Calculated properties

the reaction CH3OH* → CH3O* + H* on Ru(10-15) precovered with 2.2 tmm per nm², 1.35 nm² cell, tmm: trimethylenemethane
functional: optB88-vdW//rev-vdW-DF2
remark: not checked against measurements; the layer rearranges into a lower form than its reference; the layer has a lower arrangement that the search missed; the search may have missed a lower arrangement of the layer
reaction energy at infinite separation of the adsorbed species: -0.89 eV

reaction Al(acac)(CH3)* → Al(CH3)* + acac* on Al/Cu-terminated η2-CuAl(001) (axes b < c < a), acac: acetylacetonate
functional: r2SCAN+rVV10//rev-vdW-DF2
remark: this method puts whole depositions too far uphill
reaction energy at infinite separation of the adsorbed species: 1.49 eV

gaseous WO(SiF3)F3
functional: ωB97X-D3(BJ)
electric dipole moment: 1.16 D

the second intermediate in the aqueous cleavage of the Si-Si bond of SiF3-SiH2SiH3 (a cluster model of silicon) by F⁻, 3 further explicit waters, etchant at 1 mol/L, associative path; at this point: adduct
functional: B3LYP-D4/C-PCM
Si–Si distance to the leaving group: 2.391 Å
silicon–oxygen distance in the new bond: 2.009 Å
angle between the newly bound group and the leaving group at the reaction center: 90 deg

reactant-side complex (gas-phase protolysis, MoO2(NH2)Cl + NH3 → MoO2(NH2)2 + HCl), 2S+1 = 1
functional: ωB97M-V//ωB97X-D3(BJ)
remark: not checked against measurements
enthalpy relative to the separated reactants at 298 K: -53.3 kJ/mol

reaction MoCp2Cl2(g) + 2 SiH(CH3)3(g) → Mo(s) + 2 SiCl(CH3)3(g) + 2 CpH(g)
functional: optB88-vdW//rev-vdW-DF2
remark: this method missed its lab check, putting depositions too far uphill
ΔE_elec of reaction: -0.78 eV
reaction free energy at 200 °C with each gas at 1 bar: -1.62 eV
reaction free energy at 300 °C with each gas at 1 bar: -1.80 eV
reaction free energy at 400 °C with each gas at 1 bar: -1.98 eV

polar o-ZrO2 co-doped on the cation sublattice with Sr (6.25%) and W (6.25%), zero external stress, single Zr28Sr2W2O64 SQS cell, concerted ferroelectric switching via tetragonal geometry
functional: HSE06 on r2SCAN+rVV10 geometries
computed energy gap (at the transition state): 4.19 eV

amorphous Ga-Zn oxide (Ga:Zn = 1:5), O atom (bonded to 1 Ga and 3 Zn; 3.12 Å from the defect) at an O vacancy holding two H (charge 0; as two H on metals; the missing O was bonded to 4 Zn; nearest metals Zn at 1.6 Å, Zn at 2.1 Å, Zn at 2.1 Å, Zn at 2.7 Å and Zn at 3.5 Å)
functional: HSE06 on r2SCAN geometries
remark: such values missed their lab check; a learned potential made the glass; includes a lasting rearrangement of the glass
¹⁷O quadrupolar coupling constant C_Q: -2.64 MHz

monoclinic BiSbTe3 [P2/m], P at the Bi position, ordered alloy
functional: HSE06
d_min(P–Te), q = 0: 2.55 Å
P off-site displacement, q = 0: 0.35 Å

ordered Hf0.5Zr0.5O2 [Pc], La–La complex (La_Zr–La_Zr), polar orthorhombic phase, Hf and Zr in alternate (001) planes, charge -1, spin 1/2, about C1 symmetry, nucleus: Zr with 7 O at 2.02 to 2.28 Å, 2.12 Å from the atom with the most spin
functional: DD-PBE0 on HSE06 geometries
remark: this charge is never the stable one; the isotropic part lacks core polarization
⁹¹Zr dipolar hyperfine term T (A∥ = a_iso + 2T): -0.71 MHz

the aqueous oxidation of the Ge-Si bond of Ge(SiH3)3-SiH3 (a cluster model of SiGe) by H2O2 with HCl, 3 further explicit waters, etchant at 1 mol/L, its parts already together, one-step oxidation
functional: r2SCAN-D4/SMD//B3LYP-D4
remark: this method missed its lab check; ωB97M-V's barriers for Ge and SiGe are far above those from measured etch rates
activation free energy at 25 °C (largest rise from the reactants or any earlier minimum): 86.2 kJ/mol
log₁₀(k_TST/s⁻¹) per bond (25 °C, [preassociated etchant] = 1 M): -2.3

thermal ALD of W on W(110) from WO2Cl2, then AlH3(N(CH3)3), doses: 10 Pa for 2 s then 100 Pa for 10 s, with 5 s purges
functional: a mean-field microkinetic model on optB88-vdW//rev-vdW-DF2 (worse than guessing on published processes)
remark: this model missed its lab check; saturation is unsure, as dense layers rebuild the surface; the cycles deposit an excess of the co-reactant's metal, with solid Al2O3 favoured; the co-reactant alone keeps depositing its own metal
net W growth per cycle at 100 °C: 0.00 atoms/nm²
net W growth per cycle at 300 °C: 0.00 atoms/nm²

Si2CN4 [Aea2], Pt on Si's site
functional: r2SCAN with HSE06 band edges
remark: spin-orbit coupling matters here, and is left out; less sure for a partly filled d or f shell; the host's gap may be too narrow
(0/+) donor level above the valence band: 0.94 eV
(0/+) donor level below the conduction band: 4.84 eV
(-/0) acceptor level above the valence band: 2.32 eV
(-/0) acceptor level below the conduction band: 3.45 eV
(2-/-) double acceptor level above the valence band: 3.56 eV
(2-/-) double acceptor level below the conduction band: 2.21 eV

amorphous In-Ga-Zn oxide (In:Ga:Zn = 2:1:3), O atom (bonded to 1 In, 1 Ga and 1 Zn; 2.81 Å from the defect) at interstitial H (charge -1; as H on metal; nearest metals Ga at 1.6 Å, In at 2.1 Å, In at 2.9 Å, Zn at 3.4 Å and Ga at 3.7 Å)
functional: r²SCAN
remark: not checked against measurements; a learned potential made the glass; usually not the lowest form at this charge; includes a lasting rearrangement of the glass; without the cell's charged background, about 0.2 eV higher per unit of positive charge; with the core hole its sign may differ
initial-state contribution to the O 1s binding energy shift from the average over O atoms in the defect-free film: -0.03 eV
defect-induced initial-state shift in the O 1s binding energy of the same atom: -0.04 eV

NH2- and NH-covered beta-phase Si3N4(10-10) (4.5 and 4.5 per nm², respectively), O atom (in CHO2; bonded to C, and to Si of the surface) of the adsorbed product of the step NH2* + HCOOH → O2CH* + NH3, areal coverage of 0.76 per square nanometer
functional: HSE06 ΔSCF on r2SCAN+rVV10 geometries
remark: its lab check passed, but had no case like this; the product may have lower forms
binding energy E_b of the oxygen 1s level with respect to the vacuum level of the surface without adsorbates (calibrated to one measured line): 537.20 eV

first intermediate in the aqueous cleavage of the B-O bond of B(OH)2-OSi(OH)3 (a cluster model of borosilicate glass) by HF, 1 further explicit water, etchant at 1 mol/L, associative path; at this point: adduct
functional: B3LYP-D4/C-PCM
length of the B–O bond to the leaving group: 1.462 Å
boron–fluorine distance in the new bond: 1.539 Å
angle between the newly bound group and the leaving group at the reaction center: 104 deg

In-Zn-O in the amorphous phase (In:Zn at. ratio 1:2), O atom (of a hydroxyl; neighbours Zn at 2.05 Å (which has 4 O), Zn at 2.12 Å (4 O), In at 2.25 Å (6 O); H at 0.971 Å; 0.97 Å from the defect) at interstitial H (charge +1; as a hydroxyl; nearest metals Zn at 2.4 Å, Zn at 2.5 Å, In at 2.7 Å, In at 2.7 Å and Zn at 3.0 Å), broadening of 1 eV, energy axis shifted so the ZnO peak matches experiment
functional: r2SCAN with half a core hole
remark: not checked against measurements; a learned potential made the glass
maximum cross-section σ_max of the 1st of 2 O K-edge absorption peaks: 1.41 Mb
peak absorption cross section at the oxygen K edge (2nd peak out of 2): 1.05 Mb

step in which adsorbed CHC(CF3)O and adsorbed O react to give adsorbed CC(CF3)O and adsorbed OH on Rh(100)
functional: rev-vdW-DF2
remark: this method missed its lab check
ΔE‡ from the separately adsorbed reactants: 0.85 eV

the reaction SiHCl3* → SiCl3* + H* on Si-terminated CoSi2(111) precovered with 1.3 iPr-amd per nm², 1.49 nm² cell, iPr-amd: N,N'-diisopropylacetamidinate
functional: harmonic transition-state theory on r2SCAN+rVV10//rev-vdW-DF2
remark: the same calculation in rev-vdW-DF2 missed its lab check on clean surfaces' barriers; may be too fast, as any rise to the separated fragments isn't counted
log₁₀ of the forward rate constant k_f (s⁻¹) at 200 °C: 5.6
log₁₀ of the forward rate constant k_f (s⁻¹) at 300 °C: 6.9
log₁₀ of the forward rate constant k_f (s⁻¹) at 400 °C: 7.8
log10 of the unblocked reaction probability per gas-surface encounter at 300 °C (no blocking by the layer): -5.9

sphalerite zinc selenide, Ge at the Zn position, neutral charge state
functional: r2SCAN + T-matrix and Boltzmann transport
remark: this method missed its lab check
lattice heat conductivity for 1 × 10¹⁷ defects per cubic centimetre at room temperature: 18.1 W m⁻¹ K⁻¹
lattice thermal conductivity κ_L (300 K, 1e18 defects/cm³): 17.7 W m⁻¹ K⁻¹
lattice thermal conductivity at room temperature for a defect concentration of 1 × 10¹⁹ cm⁻³: 15.4 W m⁻¹ K⁻¹
phonon thermal conductivity at room temperature and a defect density of 1 × 10²⁰ cm⁻³: 10.1 W m⁻¹ K⁻¹
lattice thermal conductivity κ_L (300 K, 1e21 defects/cm³): 4.59 W m⁻¹ K⁻¹

Ga-Zn-O in the amorphous phase (Ga:Zn at. ratio 2:1), Zn atom (bonded to 4 O; 3.43 Å from the defect) at an O vacancy holding two H (charge 0; as two H on metals; the missing O was bonded to 2 Ga and 2 Zn; nearest metals Zn at 1.7 Å, Ga at 2.0 Å, Ga at 2.2 Å, Zn at 2.4 Å and Zn at 3.5 Å)
functional: r²SCAN
remark: such values missed their lab check; a learned potential made the glass
C_Q(⁶⁷Zn): 16.4 MHz
quadrupolar asymmetry parameter η_Q: 0.47

N(CH3)2 adsorbed on the Si-terminated Mo3Si(110) surface precovered with 11.8 Si atoms/nm², in-plane cell area 1.35 nm²
functional: RPBE//rev-vdW-DF2
remark: the same calculation in rev-vdW-DF2 missed its lab check on clean surfaces; the surface itself rearranges
E_form (ref. CH4(g), NH3(g), H2(g)): 1.66 eV
shift in adsorption energy vs. the clean surface (positive if weaker): -0.49 eV

Ru(EtCp)2 adsorbed on Al-terminated RuAl(100) precovered with 1.9 (EtCp) per nm², in-plane cell area 1.61 nm²
functional: rev-vdW-DF2
remark: the layer has a lower arrangement that the search missed
maximum C-C bond length within the adsorbate: 1.53 Å
length of the longest Ru-C bond within the adsorbed species: 2.19 Å

In-Ga-O in the amorphous phase (In:Ga at. ratio 1:1), In atom (with a share of the trapped electrons; neighbours O at 2.07, 2.18, 2.28 and 2.38 Å; nearest metal Ga at 2.72 Å; 1.48 Å from the defect) at an O vacancy holding one H (charge -1; as H on metal; the missing O was bonded to 1 In and 3 Ga; nearest metals In at 1.5 Å, Ga at 1.7 Å, Ga at 2.1 Å, Ga at 2.7 Å and Ga at 3.0 Å)
functional: HSE06 ΔSCF on r2SCAN geometries
remark: not checked against measurements; a learned potential made the glass; metals trap two of the electrons, and in HSE06 such forms are almost never as stable as charge +1; includes a lasting rearrangement of the glass; without the cell's charged background, about 0.2 eV higher per unit of positive charge
ΔBE(In 3d) relative to the In mean in the defect-free film: -0.67 eV